rutile SnO2 in P42/mnm, Al on Sn's site next to a vacancy of O, charge +1, atom: Sn with 5 O at 1.97 to 2.04 Å, 2.3 Å from the defect
functional: HSE06 ΔSCF on r2SCAN geometries
remark: such values missed their lab check, which had only other elements
core-level Sn 3d binding-energy shift (relative to the perfect crystal): 0.93 eV